Calculated properties

Gd2ReC2 (Pnma) by r2SCAN meta-GGA => electronic density of states N(EF) with SO coupling 0.19 per eV per atom
CaPt (P63/mmc) by r2SCAN meta-GGA => electronic density of states N(EF) with SO coupling 0.34 per eV per atom, binding energy per atom relative to free atoms (SOC included) 4.53 eV atom⁻¹